low-density non-crystalline InGaZnO4 (mass density 4.75 g/cm³), O atom (of a hydroxyl; neighbours Zn at 2.03 Å (which has 4 O), Zn at 2.09 Å (4 O), In at 2.15 Å (5 O); H at 0.980 Å; 0.98 Å from the defect) at interstitial H (charge +1; as a hydroxyl; nearest metals Zn at 2.4 Å, In at 2.5 Å, Zn at 2.8 Å, Zn at 2.9 Å and Ga at 3.2 Å); r²SCAN with a full core hole (remark: such values missed their lab check; a learned potential made the glass; includes a lasting rearrangement of the glass); change in oxygen K-edge X-ray absorption onset energy from that of the same atom without the defect: 1.71 eV; O K-edge XAS centroid shift vs. the same atom in the defect-free structure: 0.79 eV